At the DFT (PBEsol) level, GaN:In (16.7 cat%), layered hexagonal structure with the layers fixed flat (relaxed lattice parameters and positions (zero stress), one Ga40In8N48 SQS, no configurational averaging) (remark: the same calculation in HSE06 missed its lab check) shows a calculated band gap Eg (counting any defect levels) of 1.04 eV.
According to PBEsol on r2SCAN geometries, Au impurity in tantalum silicide TaSi2 (P6222, No. 180) (chemical potentials bounded by the elemental phases or spontaneous vacancy formation, competing compounds not considered) (remark: not checked against measurements) has a Ta-rich equilibrium activation enthalpy of interstitial diffusion, with its most stable site as the zero of energy of 5.11 eV and a Si-rich equilibrium activation enthalpy of interstitial diffusion, with its most stable site as the zero of energy of 4.24 eV.
At the optB88-vdW//rev-vdW-DF2 level, the reaction IrH(PF3)4(g) + 23/3 NH3(g) → Ir(s) + 23/6 N2(g) + 4 PH3(g) + 12 HF(g) (remark: this method missed its lab check, putting depositions too far uphill) shows a ΔE_elec of reaction of 14.07 eV, a ΔG_rxn (200 °C, each gas at 1 bar) of 4.68 eV, a ΔG_rxn (300 °C, each gas at 1 bar) of 3.06 eV and a ΔG_rxn (400 °C, each gas at 1 bar) of 1.42 eV.
At the ωB97X-D3(BJ) level, gaseous Fe(PF3) (name: (trifluorophosphine)iron) (remark: a ground state's spin is unsure) shows an internuclear separation R(Fe–P) of 2.230 Å.
According to HSE06 on r2SCAN geometries, an O atom (bonded to 4 In; to 3 In without the defect; 2.56 Å from the defect) at an O vacancy holding two H (charge 0; as two H on metals; the missing O was bonded to 3 In; nearest metals In at 1.9 Å, In at 2.1 Å, In at 2.1 Å, In at 3.7 Å and In at 3.7 Å) in a-In-Ga-O (cation ratio In:Ga = 3:1) (remark: such values missed their lab check; a learned potential made the glass) has a ¹⁷O quadrupole coupling constant (C_Q) of -2.45 MHz.
At the r2SCAN with half a core hole level, an O atom (neighbours Zn at 1.92 Å (which has 4 O), Zn at 1.97 Å (5 O), Zn at 1.98 Å (5 O), In at 2.13 Å (6 O)) in a-InGaZnO (In:Ga:Zn = 3:1:1) (quenched structure 3 without defects, reorganized into a lower-energy form, spectrum broadened by 1 eV, energy scale aligned using the measured ZnO peak) (remark: not checked against measurements; a learned potential made the glass) shows a σ_peak (O K-edge absorption, 1st of 2 peaks) of 1.32 Mb and a σ_abs at O K-edge peak 2 of 2 of 0.92 Mb.
According to rev-vdW-DF2//r2SCAN+rVV10, (1-ethyl-1,4-cyclohexadiene)(ethylbenzene)ruthenium adsorbed on a full inhibitor layer of butylphosphonic acid (bound by BuPO3H2 + OH* → PC4H10O3* + H2O; 3.4 per nm²), less one molecule per cell, on amorphous SiO2 with 4.1 OH per nm² (1.45 nm² cell) (remark: not checked against measurements; one patch of a glass that a learned potential made; the slab has a lower form) has an energy change on adsorption of the intact molecule (negative if bound) of -0.89 eV.
According to HSE06+D3(BJ)//r2SCAN+rVV10, Ta_6 on fully CH3-terminated Si(111) (one CH3 on each top Si atom) (most stable configuration found, no reaction with the surface) (remark: the same calculation in r2SCAN+rVV10 missed its lab check; may include a change of the surface itself; rests on an intact structure that is metastable against reacting with the surface) has an energy gain per atom on clustering of isolated adatoms (positive if clustering is favourable) of 4.23 eV.
At the r2SCAN meta-GGA level, the point defect V_Hf in monoclinic HfO2 (P21/c, No. 14) (spin state with total moment 1 μB for defect charge -1 and 0 μB for defect charge -2, metastable form of the defect at charge -1) (remark: one charge is never the lowest (negative U); such energies were too low in their lab check) shows a vertical emission energy for radiative capture of an electron by the defect in charge state -1 of 1.91 eV.
At the r2SCAN ΔSCF level, the H_i–H_i center in alpha-Al2O3 (charge 0, atom: Al with 6 O at 1.90 to 1.96 Å, 2.0 Å from the defect) (remark: such values missed their lab check, which had only other elements) shows a change in aluminum 2p binding energy from its perfect-crystal value of 0.27 eV, an initial-state contribution to the Al 2p core-level shift relative to the perfect crystal of 0.33 eV and a final-state contribution to the Al 2p core-level shift relative to the perfect crystal of -0.06 eV.
According to PBEsol on rescaled r2SCAN geometries, a free-standing (100) nanofilm (thickness 0.33 nm) of titanium silicide TiSi (Pnma, No. 62) ([010] transport at 300 K, 4 atomic layers, two Ti-terminated surfaces with an as-cut outer Ti–Si interlayer distance of 0.86 Å) (remark: not checked against measurements; very sensitive to the Fermi level) has a conductance per unit width in the ballistic limit (Fermi energy shifted by -0.2 eV) of 2.90 G₀/nm, a conductance per unit width in the ballistic limit (Fermi energy shifted by -0.1 eV) of 2.05 G₀/nm, a conductance per unit width in the ballistic limit (Fermi energy shifted by +0.1 eV) of 1.48 G₀/nm and a conductance per unit width in the ballistic limit (Fermi energy shifted by +0.2 eV) of 2.42 G₀/nm.
According to ωB97M-V/SMD//B3LYP-D4 with 12 explicit outer waters, Pt(NH3)3(H2O)²⁺ (aq) (singlet square-planar complex) has a net IAO charge on the outer-sphere waters of 0.29 e.